Calculated properties

When substitutional C in α-Sn (#227) (substituted fraction x = 1/32) is calculated with HSE06, the substitutional energy is 3.3 eV. When Pb substituting for Al in AlB2As3 (I-4m2) (1 in 9) is calculated with LDA (remark: doubtful: it includes the strain energy of another functional's geometry), the substitutional energy is 2.8 eV. When a Hg-on-Al substitution (site 2 of 3) in Al3B5P5As3 (#156) (substituted fraction x = 1/9) is calculated with MACE-MPA-0 (machine-learned potential), the substitutional energy is 2.1 eV. When a Se-on-Cl substitution (site 1 of 2) in NbCs2OCl5 (#107) (substituted fraction x = 1/20) is calculated with r2SCAN+rVV10, the substitutional energy is 3.3 eV. When P substituting for Po in Pb2Bi2S3Po2 (P-3m1) (1 in 8) is calculated with vdW-DF-cx (remark: doubtful: it includes the strain energy of another functional's geometry), the substitutional energy is 1.2 eV. We ran HSE06 on P substituting for Te (site 3 of 3) in Y8Sb3Te4 (C2/m) (1 in 8) and found that its substitutional energy is -0.9 eV. When an As-on-Se substitution in Pb4SSe2Te (#65) (substituted fraction x = 1/8) is calculated with SevenNet-0 (machine-learned potential), the substitutional energy is 1.3 eV. We ran PBEsol on a Cu-on-Pd substitution in Al6PdCa (#123) (substituted fraction x = 1/4) and found that its substitutional energy is 1.5 eV. When In substituting for Sn in ZnSnAsSb (Cc) (1 in 8) is calculated with SCAN+rVV10 (remark: doubtful: it includes the strain energy of another functional's geometry), the substitutional energy is -0.1 eV. We ran r2SCAN+rVV10 on a Pt-on-Au substitution in AuPdLa2Mg4 (#38) (substituted fraction x = 1/4) and found that its substitutional energy is -0.8 eV. We ran WC on a Sn-on-In substitution in InAu2Ni2 (#15) (substituted fraction x = 1/6) (remark: doubtful: it includes the strain energy of another functional's geometry) and found that its substitutional energy is -0.1 eV. When a F-on-N substitution (next to 3 Mg and 3 Ta) in MnTa3Mg4N8 (#166) (substituted fraction x = 1/16) is calculated with PBEsol (remark: doubtful: the cell isn't fully relaxed), the substitutional energy is 0.1 eV. When an Al-on-Si substitution (next to 1 Mo, 5 Si and 4 W) in MoW2HfSi8 (#69) (substituted fraction x = 1/16) is calculated with PBEsol, the substitutional energy is 0.4 eV. We ran r2SCAN+SOC on an Ir-on-Pd substitution in L12 Cu3Pd (#221) (substituted fraction x = 1/8) and found that its substitutional energy is 0.9 eV. When Li substituting for Ag (site 2 of 2) in AuAg2GeSe4 (I-4) (1 in 8) is calculated with PBEsol, the substitutional energy is -1.7 eV. When an Ir-on-Sb substitution in famatinite-type Cu3SbSe4 (substituted fraction x = 1/4) is calculated with vdW-DF-cx (remark: doubtful: it includes the strain energy of another functional's geometry), the substitutional energy is 1.0 eV.